Calculated properties

compound  case  theory  remark  lower bound on the orders of magnitude by which uptake is faster on W(110) than on SiOCH at 150 °C  upper estimate of log10 of the uptake rate on W(110) relative to SiOCH at 150 °C
bare W(110) against SiOCH (modelled by methylated amorphous SiO2 with 2.8 Si-CH3 and 1.4 OH per nm²)  initial uptake of bis(ethylcyclopentadienyl)ruthenium after the inhibitor butanal (100 Pa; a full layer wherever it stays), precursor gas at 10 Pa  transition-state theory on rev-vdW-DF2//r2SCAN+rVV10 (no better than guessing on published processes)  this method missed its lab check on sticking probabilities; first steps on ideal surfaces, not a film's selectivity; one patch of a glass that a learned potential made; the limits are for a further step that takes 1 s or no time; the slab may have a lower form; this approach missed its lab check on selectivity; uptake on SiOCH may be too high; uptake on W(110) may be too high  -3.6  -0.6